{"compound": "amorphous MgSiO3", "system": "reaction Mg-O + H2 → Mg-H + H-O of one molecule with one Mg-O bond, at one 1.99 Å bond picked as typical, with the attacked Mg bonded to 5 O, and the leaving O to 1 Si and 2 Mg at angles of 121° and 145° to the bond", "method": "transition-state theory on r2SCAN+rVV10", "remark": "not checked against measurements; a learned potential made the glass; other bonds change too; the search is unsure in glasses with a metal; the attacked bond doesn't fully break; a higher saddle may lie on the way; no tunnelling or back reaction", "common logarithm of the rate constant in s⁻¹ at T = 400 °C, given a molecule neighboring the bond": -0.9, "common logarithm of the rate per bond in s⁻¹ at sorption equilibrium with 1 bar of gas at 400 °C": -9.2, "common logarithm of the rate constant in s⁻¹ at T = 900 °C, given a molecule neighboring the bond": 4.7, "common logarithm of the rate per bond in s⁻¹ at sorption equilibrium with 1 bar of gas at 900 °C": -2.5}
{"compound": "amorphous phase of Zn₂SiO₄", "system": "reaction Si-O + CH3OH → Si-OCH3 + H-O of one molecule with one Si-O bond, one typical bond, r(Si–O) = 1.62 Å, CN(attacked Si) = 4 O, CN(leaving O) = 1 Si + 2 Zn, θ at O = 120°, 141° relative to the bond", "method": "transition-state theory on r2SCAN+rVV10", "remark": "not checked against measurements; a learned potential made the glass; other bonds change too; the search is unsure in glasses with a metal; includes the molecule's move from another atom, where it may react more easily; rough, as the saddle's unstable mode wasn't resolved; leaves out any barrier to the bond's final parting; no tunnelling or back reaction", "common logarithm of the rate constant in s⁻¹ at T = 400 °C, given a molecule neighboring the bond": 12.3, "common logarithm of the rate constant in s⁻¹ at T = 900 °C, given a molecule neighboring the bond": 12.5}